Computed values

crystal  space group  method  bulk modulus [GPa]
IrCu4Al5  C2/m  DFT (PBEsol)  139